Within r2SCAN+SOC, Sr$_{2}$GaAl$_{7}$ (space group P-4m2, #115) is found to have a density of states N(E) averaged over approximately E$_{F}$ ± 0.4 eV of 0.233 states/eV per atom.
Within r2SCAN, CrNiP (space group P-62m) is found to have a density of states N(E) averaged over approximately E$_{F}$ ± 0.4 eV of 0.429 states/eV per atom, a degree of spin polarisation around E$_{F}$ of 31.50 % and a largest local spin magnetic moment μ$_{spin}$ of 3.018 μ_B.
Lu incorporated on the Sc sublattice (site 2 of 3) in Sc$_{3}$HfC$_{2}$Sb$_{2}$ (space group P3m1, #156) (1 in 12) was studied in N12-SX, where its density of states N(E) averaged over approximately E$_{F}$ ± 0.4 eV equals 0.352 states/eV per atom.
A neutral S monovacancy (site 4 of 4) in Pt$_{2}$S$_{2}$SeTe (space group P3m1, #156) (36-atom cell) was studied in rVV10, where its density of states N(E) averaged over approximately E$_{F}$ ± 0.4 eV equals 0.283 states/eV per atom.
YRu$_{2}$Ga$_{2}$B (space group P4/mmm, #123) was studied in WC, where its density of states N(E) averaged over approximately E$_{F}$ ± 0.4 eV equals 0.372 states/eV per atom.
Within PBEsol, Ge incorporated on the Si sublattice in Ta$_{5}$B$_{2}$Si (space group Fmmm, #69) (1 in 4) is found to have a density of states N(E) averaged over approximately E$_{F}$ ± 0.4 eV of 0.340 states/eV per atom.
Within BLYP, Ni incorporated on the Co sublattice in FeCoB$_{2}$ (space group Amm2, #38) (under +2% of biaxial strain in the (100) plane (on the ordered crystal's own axes), 25% Ni) is found to have a density of states N(E) averaged over approximately E$_{F}$ ± 0.4 eV of 0.586 states/eV per atom, a degree of spin polarisation around E$_{F}$ of -16.41 %, a net magnetic moment of the simulation cell (spin only) of 3.145 μ_B and a largest local spin magnetic moment μ$_{spin}$ of 0.966 μ_B.
Within MS0, Ti3GaCN (space group P-3m1) is found to have a density of states N(E) averaged over approximately E$_{F}$ ± 0.4 eV of 0.387 states/eV per atom.
Within HSE06, Co$_{6}$Al$_{5}$CdSi$_{3}$ (space group P31m, #157) (far pair) is found to have a density of states N(E) averaged over approximately E$_{F}$ ± 0.4 eV of 0.423 states/eV per atom.
Within LDA, a neutral Ti monovacancy in epsilon-dititanium nitride (24-atom cell) is found to have a density of states N(E) averaged over approximately E$_{F}$ ± 0.4 eV of 0.637 states/eV per atom.
Within revTPSS, Mg$_{2}$SeS$_{5}$ (space group C2/c, #15) is found to have a density of states N(E) averaged over approximately E$_{F}$ ± 0.4 eV of 0.378 states/eV per atom.
Within r2SCAN+SOC, Hg incorporated on the In sublattice (next to 11 Ag and 1 In) in Ag$_{13}$In$_{3}$ (space group Amm2, #38) (1 in 6) (remark: doubtful) is found to have a density of states N(E) averaged over approximately E$_{F}$ ± 0.4 eV of 0.252 states/eV per atom.
Sc incorporated on the Zr sublattice (next to 6 S) in Zr$_{3}$S$_{3}$Se$_{2}$Te (space group P3m1, #156) (1 in 12) was studied in r2SCAN+rVV10, where its density of states N(E) averaged over approximately E$_{F}$ ± 0.4 eV equals 0.191 states/eV per atom.
Bi substituting for Ge in L12 Ni3Ge (space group Pm-3m) (1 in 8) was studied in BEEF-vdW, where its density of states N(E) averaged over approximately E$_{F}$ ± 0.4 eV equals 0.708 states/eV per atom.
A neutral interstitial H atom in Au$_{5}$In$_{3}$ (space group Cmcm, #63) (32-atom cell) was studied in r2SCAN-L, where its density of states N(E) averaged over approximately E$_{F}$ ± 0.4 eV equals 0.319 states/eV per atom.
Within HSE06, Se incorporated on the Br sublattice in Cs$_{2}$VBr$_{6}$ (space group Fm-3m, #225) (1 in 24) is found to have a density of states N(E) averaged over approximately E$_{F}$ ± 0.4 eV of 0.001 states/eV per atom, a net magnetic moment of the simulation cell (spin only) of 3 μ_B and a largest local spin magnetic moment μ$_{spin}$ of 1.456 μ_B.
Within r2SCAN, Fe3C (space group P6322) is found to have a density of states N(E) averaged over approximately E$_{F}$ ± 0.4 eV of 0.641 states/eV per atom, a degree of spin polarisation around E$_{F}$ of -51.10 % and a largest local spin magnetic moment μ$_{spin}$ of 2.410 μ_B.
Within r2SCAN+SOC, BaPd$_{3}$Ge (space group Imma, #74) is found to have a density of states N(E) averaged over approximately E$_{F}$ ± 0.4 eV of 0.399 states/eV per atom.
Within PBEsol, a neutral Ag-on-Ca antisite defect in CaYAgCu (space group F-43m, #216) (32-atom cell) is found to have a density of states N(E) averaged over approximately E$_{F}$ ± 0.4 eV of 0.701 states/eV per atom.
Within PBEsol, Mn$_{11}$Si$_{5}$ (space group Pm-3m, #221) (remark: doubtful) is found to have a density of states N(E) averaged over approximately E$_{F}$ ± 0.4 eV of 1.003 states/eV per atom, a degree of spin polarisation around E$_{F}$ of 54.75 % and a largest local spin magnetic moment μ$_{spin}$ of 2.183 μ_B.
Within SG4, HfZrCS (space group P-3m1, #164) is found to have a density of states N(E) averaged over approximately E$_{F}$ ± 0.4 eV of 0.216 states/eV per atom.
A neutral La-on-Ir antisite defect in LaCoIrGe$_{2}$ (space group I-4m2, #119) (25-atom cell) was studied in r2SCAN, where its density of states N(E) averaged over approximately E$_{F}$ ± 0.4 eV equals 0.565 states/eV per atom.
Within r2SCAN+D3(BJ)-ATM, Bi incorporated on the Pt sublattice (site 1 of 2) in TiPt$_{4}$Se$_{10}$ (space group P-3m1, #164) (1 in 12) is found to have a density of states N(E) averaged over approximately E$_{F}$ ± 0.4 eV of 0.240 states/eV per atom.
Within rev-vdW-DF2, vanadium incorporated on the Sc sublattice (next to 4 As and 2 Se) in Sc$_{5}$As$_{2}$Se$_{2}$ (space group Cmce, #64) (1 in 20) is found to have a density of states N(E) averaged over approximately E$_{F}$ ± 0.4 eV of 0.750 states/eV per atom.
Within PBEsol, a neutral vanadium-on-Ti antisite defect in TiVFeCo (space group F-43m, #216) (32-atom cell) is found to have a density of states N(E) averaged over approximately E$_{F}$ ± 0.4 eV of 1.121 states/eV per atom, a degree of spin polarisation around E$_{F}$ of 38.41 %, a net magnetic moment of the simulation cell (spin only) of 14.75 μ_B and a largest local spin magnetic moment μ$_{spin}$ of 1.075 μ_B.
Within LDA, Sc8Fe2InGa5 (space group I4/mmm) is found to have a density of states N(E) averaged over approximately E$_{F}$ ± 0.4 eV of 0.572 states/eV per atom.
Within HSE06, a neutral Pd-on-Ge antisite in BaPd2Ge (space group P63/mmc) (32-atom cell) is found to have a density of states N(E) averaged over approximately E$_{F}$ ± 0.4 eV of 0.434 states/eV per atom.
Ag3BiTe4 (space group C2/m) was studied in r2SCAN+SOC, where its density of states N(E) averaged over approximately E$_{F}$ ± 0.4 eV equals 0.414 states/eV per atom.
Sc6Te3S2 (space group C2) was studied in r2SCAN, where its density of states N(E) averaged over approximately E$_{F}$ ± 0.4 eV equals 0.613 states/eV per atom, its arithmetic mean of the Voigt and Reuss shear moduli equals 30.30 GPa, its isotropic Young's modulus in the Voigt–Reuss–Hill (VRH) scheme equals 78.78 GPa, its Poisson's ratio (Voigt–Reuss–Hill average) equals 0.300, its aggregate compressional wave velocity V$_{P}$ equals 4.797 km/s and its transverse elastic wave velocity in the polycrystal equals 2.563 km/s.
NaTi$_{15}$Al$_{8}$N$_{8}$ (space group P3m1, #156) was studied in r2SCAN-L, where its density of states N(E) averaged over approximately E$_{F}$ ± 0.4 eV equals 0.440 states/eV per atom.
A neutral Pt-on-Ag antisite in Pt2AgGa2 (space group P4/mbm) (30-atom cell) was studied in HSE06, where its density of states N(E) averaged over approximately E$_{F}$ ± 0.4 eV equals 0.178 states/eV per atom.
La$_{2}$CuAl$_{6}$Si$_{4}$ (space group R-3m, #166) was studied in r2SCAN, where its density of states N(E) averaged over approximately E$_{F}$ ± 0.4 eV equals 0.261 states/eV per atom.